At the r²SCAN level, orthorhombic Ir5WZr6 [Immm] shows a reflectivity at 450 nm of 50 %, a reflectivity at 550 nm of 53 %, a reflectivity at 633 nm of 57 % and a reflectivity at 650 nm of 57 %. At the r²SCAN level, La3GaO [P4/mmm] shows a V/N of 24 Å³/atom. At the r2SCAN+U level, trigonal AgF6Ni3O2 [P-3m1] shows a plasmonic figure of merit −ε′/ε″ at 633 nm of 0.02, a solar absorptance α_s (opaque) of 73 %, a visible light transmittance of a 10 nm film of 72 %, a width of the hyperbolic region of 0.09 eV and a mean interband ε″ (800–2500 nm) of 7.5. According to r²SCAN, tetragonal Ni4PdZn5 [P4/mmm] has a NN Ni–Zn separation of 2.47 angstrom and a NN Pd–Zn separation of 2.61 angstrom.